DFT results

formula  symmetry  system  theory  result
cadmoindite (cadmium indium sulfide)  -  (311) face, slab: large  the study of adsorption in HSE06 (starting from r²SCAN+rVV10's structures)  adsorption energy of H by HSE06 -0.89 eV
Ga2Al8As5P5  P-4m2  -  HSE06 hybrid DFT  calculated least direct gap 1.84 eV; density 3.39 g/cm³; energy above competing phases 8 meV/atom
trigonal BiTe<sub>2</sub>  P-3m1  (10-10) face  rev-vdW-DF2  surface energy 0.33 J/m2
orthorhombic Ba<sub>2</sub>C<sub>20</sub>F<sub>3</sub>  Pmmm  -  r2SCAN meta-GGA  volume 13.0 Å³/atom